Computed values

Task: estimate the GGA-PBE result for CaPb₂Cl₆ (I4/mmm, No. 139).
Answer: average electron effective mass 0.77 m0

Q: What does GGA-PBEsol give for MgAl2NbO6 (R32)?
A: The formation energy from the elements is -2.7 eV/atom.